Calculated properties

At the PBEsol on r²SCAN geometries level, Zn diffusion via vacancies in IrSi [Pnma] (on Si's site, paired with a vacancy of Si, axes b < a < c, rich limits set by the pure elements or spontaneous vacancies, ignoring other compounds) (remark: the same calculation in r2SCAN missed its lab check; diffusion in real samples may be far faster) shows an activation energy of diffusion with equilibrium vacancies, Ir-rich of 3.01 eV and an activation energy of diffusion with equilibrium vacancies, Si-rich of 4.47 eV.